Computed values

When PH2I → PH2 + I (gas phase) is calculated with ωB97M-V//ωB97X-D3(BJ) (remark: not checked against measurements), the bond dissociation energy at 0 K is 2.10 eV. We ran r2SCAN-D4//ωB97X-D3(BJ) on the gas-phase dissociative ionization e⁻ + Ru(allyl)Br → Ru(allyl) + Br⁺ + 2 e⁻ (remark: not checked against measurements) and found that its thermochemical threshold energy at 0 K is 15.66 eV. When interstitial C in 4H-SiC (P63mc) (net spin 0 μB at charge +2 and 1 μB at charge +1) is calculated with r2SCAN (remark: such barriers missed their lab check, and real ones can be far lower), the Marcus capture barrier (electron capture at charge +2) is 1.19 eV, the classical capture barrier from the configuration-coordinate curves (hole capture at charge +1) is 0.02 eV and the Marcus capture barrier (hole capture at charge +1) is 0.02 eV. When C on N's site next to O on N's site in β-Si3N4 (P63/m) (charge 0, Cs symmetry) is calculated with HSE06 at r2SCAN's lattice, the mean distance from C to 3 Si neighbours (for the defect's C) is 1.741 Å and the mean distance from O to 2 Si neighbours (for the defect's O) is 1.761 Å. We ran r2SCAN+rVV10 on clean anatase TiO2(101) (simulation cell with a 1.55 nm² cross-section parallel to the surface) and found that its highest occupied level of the slab (relative to vacuum) is -7.83 eV and its lowest unoccupied level of the slab (relative to vacuum) is -4.99 eV. When one NH3 molecule in densified amorphous SiO2 (at one cell's bottleneck, in a ring of 11 Si and 11 O atoms, centred 2.13 Å from the nearest atom of the undisturbed glass, closest contact H to O 1.93 Å) is calculated with r2SCAN on r2SCAN+rVV10 geometries (remark: not checked against measurements; the glass is a bond-switching model; a lower path may be missing), the barrier to permeation (highest point of the easiest path through the glass, relative to the free gas) is 0.95 eV and the barrier to diffusion (highest point of the easiest path through the glass, relative to the lowest site) is 1.29 eV. We ran HSE06 on r2SCAN+rVV10 geometries on a 4-layer stack of H-MoTe2 in AbA CaC BcB CbC stacking (sites lettered from the bottom, anions in capitals) (remark: not checked against measurements) and found that its mean electrostatic potential at layer 2's atoms minus layer 1's (from the bottom) is 59.1 mV, its mean electrostatic potential at layer 3's atoms minus layer 2's (from the bottom) is 52.1 mV and its mean electrostatic potential at layer 4's atoms minus layer 3's (from the bottom) is -7.4 mV. We ran RPBE on TiSi2 (Strukturbericht C54), (131) twin boundary, S on Ti site (boundary solute density of one atom per 0.73 nm², a, b and c assigned from shortest to longest axis) (remark: not checked against measurements) and found that its Rice-Wang change in the work of separation per solute atom (negative if embrittling) (solute left where the cleavage finds it) is -2.79 eV. We ran r2SCAN on an additional N atom in a-Ti42Si8N50 (in one cell, at the most stable site, with nearby atoms Si 1.72, Ti 2.09, Ti 2.12, Ti 2.27, Ti 2.60 Å away) (remark: a learned potential made the glass) and found that its Bader charge of N is -1.93 e, its rough partial volume of N is 2.9 Å³ and its largest displacement of a host atom (one of Ti) is 1.43 Å. When the initial uptake of Mo(C6H6)2 with no inhibitor on bare W(110) versus amorphous Si3N4 with surface densities of 4.3 nm⁻² NH2 and 4.3 nm⁻² NH (p_precursor = 10 Pa) is calculated with transition-state theory on r2SCAN+rVV10 (no better than guessing on published processes) (remark: this method missed its lab check on sticking probabilities; first steps on ideal surfaces, not a film's selectivity; one patch of a glass that a learned potential made; the limits are for a further step that takes 1 s or no time; the slab has a lower form; this approach missed its lab check on selectivity; uptake on Si3N4 may be too low; uptake on W(110) may be too high), the lower limit of log10 of the uptake rate on W(110) over that on Si3N4 (150 °C) is 16.8, the lower limit of log10 of the uptake rate on W(110) over that on Si3N4 (250 °C) is 14.5, the lower limit of log10 of the uptake rate on W(110) over that on Si3N4 (350 °C) is 13.0, the upper limit of log10 of the uptake rate on W(110) over that on Si3N4 (150 °C) is 20.4, the upper limit of log10 of the uptake rate on W(110) over that on Si3N4 (250 °C) is 17.4 and the upper limit of log10 of the uptake rate on W(110) over that on Si3N4 (350 °C) is 15.2. When an In atom (neighbours O at 2.07, 2.08, 2.16, 2.41 and 2.61 Å; H at 1.92 Å; nearest metal Zn at 3.24 Å; 1.92 Å from the defect) at an O vacancy holding one H (charge +1; as H on metal; the missing O was bonded to 3 In; nearest metals In at 2.0 Å, In at 2.0 Å, In at 2.2 Å, Ga at 3.5 Å and Zn at 3.7 Å) in amorphous In-Ga-Zn oxide (In:Ga:Zn = 3:1:2) is calculated with r2SCAN (remark: not checked against measurements; a learned potential made the glass; without the cell's charged background, about 0.2 eV higher per unit of positive charge; with the core hole its sign may differ), the initial-state In 1s binding-energy shift (relative to its element's mean in the defect-free film) is 0.53 eV and the initial-state In 1s binding-energy shift (relative to the same atom without the defect) is 0.68 eV. When gaseous CoOI (name: iodooxocobalt) is calculated with ωB97X-D3(BJ), the Hirshfeld charge on the Co atom is 0.50 e, the Hirshfeld charge on the O atom is -0.28 e, the Hirshfeld charge on the I atom is -0.21 e, the Hirshfeld spin population on the Co atom is 2.87, the Hirshfeld spin population on the O atom is 1.02 and the Hirshfeld spin population on the I atom is 0.11. We ran rev-vdW-DF2 on the Langmuir–Hinshelwood step IrF6* + BH2* → IrF5* + BH2F* on Ir(111) (remark: this method missed its lab check; a reactant or product has no intact minimum; further bonds break past the saddle) and found that its activation barrier from the separately adsorbed reactants is 0.40 eV. We ran r2SCAN on H interstitial in amorphous In-Ga-Zn-O (In:Ga:Zn = 4:2:3) (averaged over O sites with 1 Ga + 2 Zn neighbours) (remark: a learned potential made the glass; not checked against measurements) and found that its energy relative to the average O site (charge +1) is -0.34 eV. We ran DLPNO-CCSD(T)/CBS//B3LYP-D4 plus ωB97M-V/SMD solvation with no outer waters on [MoO4]²⁻(aq) + HF(aq) ⇌ [MoO3F(OH)]²⁻(aq) (remark: not checked against measurements, and ωB97M-V/SMD's mean absolute error on binding constants is 8.1 log units) and found that its log10 of the equilibrium constant at 25 °C is 1.5. We ran RPBE ΔSCF on r2SCAN+rVV10 geometries on an F atom (in F5Mo; bonded to Mo, and to Si of the surface; one of 2 alike) of reacted MoF6 (split into F4Mo (on Ni and Si) and 2 × F (on Si)) on bare (010) surface of NiSi (space group Pnma, b < a and b < c) (adsorbed at an areal density of 0.89/nm²) (remark: its lab check passed, but had no case like this; the thin slab distorts; the surface is metastable, as it has a lower form; other products may be lower) and found that its core-level F 1s binding energy (from the Fermi level, calibrated to one measured line) is 685.01 eV.